Calculations on FePd7 in Fm-3m with HSE yield a density of states within about 0.2 eV of the Fermi level of 0.478 states/eV per atom, a spin polarisation near the Fermi level of -63.19 % and a largest spin moment on one atom of 3.842 μB.
With GGA-PBEsol, we obtain for B2PSb in R3m (+3% biaxial strain in the (0001) plane) an energy relative to the unstrained cell of 24.49 meV/atom and a mean in-plane stress, positive in tension of 8.477 GPa.
With rev-vdW-DF2, we obtain for Ba2TlInSb2 in Cm a computed band gap of 0.7 eV.
With r2SCAN+rVV10, we obtain for W2Nb2CN3 in Amm2 a density of states within about 0.2 eV of the Fermi level of 0.256 states/eV per atom.
With r²SCAN, we obtain for Cu3Au-type Pt3Mg a density of states within about 0.4 eV of the Fermi level of 0.744 states/eV per atom and a highest zone-centre vibration of the computed cell of 279.3 cm⁻¹.
Calculations on H6O2ICl in R3m (-1% biaxial strain in the (0001) plane) with optB88-vdW (remark: doubtful: it relaxed to a cell whose proportions differ from the given one's by over 8%) yield a volume of 13 Å³ per atom.
Calculations on titanium monosulfide in P-6m2 with LDA (remark: without LO-TO splitting) yield a highest zone-center phonon of 396 cm⁻¹.
Calculations on MgTe in P42/mnm (at 1.5 GPa) with sX-LDA yield a computed band gap of 2.8 eV. When MgTe (phase not stated) at ambient pressure is measured, the band gap is 3.49 eV.
With LDA (VWN), we obtain for RbCl2F in P4/mmm an electron effective mass of 0.56 electron masses.
Calculations on InGaAl6N8 in P3m1 with GGA-PBEsol (remark: doubtful: two programs disagree under PBEsol) yield a lattice thermal conductivity along the c axis at 300 K of 27.34 W/(m K).
With rMS-RPBEl, we obtain for Hf2NiGa3 in R-3m a volume of 16 Å³ per atom.
Calculations on MgLaAg2Cu2 in P-3m1 with r²SCAN yield a lowest optical phonon at the zone centre (negative if imaginary) of 64.15 cm⁻¹.
With r2SCAN+D4, we obtain for K2AuCuTe2 in C2/m a computed smallest direct gap of 1.655 eV.
With r²SCAN, we obtain for WRuNi2 in I4/mmm a density of states within about 0.2 eV of the Fermi level of 1.063 states/eV per atom, a mean Fermi velocity of 2.502 10⁵ m/s, a Drude plasma energy (mean over directions) of 4.198 eV, a Drude plasma energy (in the basal plane) of 4.182 eV, a Drude plasma energy (along c) of 4.229 eV and a resistivity times mean free path, ρλ (mean over directions) of 9.412 10⁻¹⁶ Ω m².
Calculations on Ba2La2InGa3Al4 in I4mm with r²SCAN yield a density of states within about 0.4 eV of the Fermi level of 0.636 states/eV per atom, a shear modulus (Hill average) of 22.29 GPa, a Young's modulus (Hill average) of 54.03 GPa, an elastic constant C11 of 85.44 GPa, an elastic constant C12 of 3.46 GPa and an elastic constant C13 of 19.82 GPa.
Calculations on La2YFe3Si6 in C2/m with r2SCAN+rVV10 yield a volume of 17 Å³ per atom.